Calculated properties

We ran r2SCAN on MgPd$_5$Si$_2$ (Immm) and found that its mean Bader charge (Mg) is 1.57 e, its mean Bader charge (Pd) is -0.70 e and its mean Bader charge (Si) is 0.97 e.
When Ba$_2$FeSe$_3$ (Pnma) is calculated with r²SCAN+rVV10, the mean Bader charge (Ba) is 1.44 e, the mean Bader charge (Fe) is 0.86 e and the mean Bader charge (Se) is -1.24 e.
We ran r²SCAN+U+rVV10 on VBrCl3 (P21/m) and found that its mean Bader charge (V) is 1.82 e, its mean Bader charge (Br) is -0.39 e and its mean Bader charge (Cl) is -0.48 e.
When NbVMoRu (F-43m) is calculated with r2SCAN, the mean Bader charge (Nb) is 0.93 e, the mean Bader charge (V) is 0.93 e, the mean Bader charge (Mo) is -0.46 e and the mean Bader charge (Ru) is -1.40 e.
We ran r2SCAN on Ru$_2$Sn$_3$Y$_3$ (C2/m) and found that its mean Bader charge (Y) is 1.58 e, its mean Bader charge (Ru) is -1.34 e and its mean Bader charge (Sn) is -0.69 e.
When PtSe$_6$Ta$_2$ (C2/m) is calculated with r²SCAN+rVV10, the mean Bader charge (Pt) is 0.19 e, the mean Bader charge (Ta) is 1.69 e and the mean Bader charge (Se) is -0.60 e.
When CdLi$_3$Si (Cmcm) is calculated with r2SCAN, the mean Bader charge (Li) is 0.85 e, the mean Bader charge (Cd) is -0.62 e and the mean Bader charge (Si) is -1.93 e.
When C$_{18}$H$_{11}$BF$_5$NO (P-1) is calculated with r²SCAN+rVV10, the mean Bader charge (C) is 0.18 e, the mean Bader charge (H) is 0.09 e, the mean Bader charge (B) is 2.45 e, the mean Bader charge (O) is -1.36 e, the mean Bader charge (N) is -1.52 e and the mean Bader charge (F) is -0.75 e.
When Y$_2$MnF$_8$ (C2/m) is calculated with r²SCAN+U, the mean Bader charge (Y) is 2.42 e, the mean Bader charge (Mn) is 1.69 e and the mean Bader charge (F) is -0.82 e.
We ran r²SCAN+rVV10 on Ru$_4$H$_3$BC$_{12}$O$_{12}$ (Cm) and found that its mean Bader charge (Ru) is 0.63 e, its mean Bader charge (H) is -0.39 e, its mean Bader charge (B) is 0.49 e, its mean Bader charge (C) is 1.02 e and its mean Bader charge (O) is -1.18 e.
We ran r2SCAN on Ca2IrN2 (I4/mmm) and found that its mean Bader charge (Ca) is 1.47 e, its mean Bader charge (Ir) is 0.02 e and its mean Bader charge (N) is -1.48 e.
We ran r2SCAN on BaPt2Cd4 (P42/mnm) and found that its mean Bader charge (Ba) is 1.32 e, its mean Bader charge (Pt) is -1.12 e and its mean Bader charge (Cd) is 0.23 e.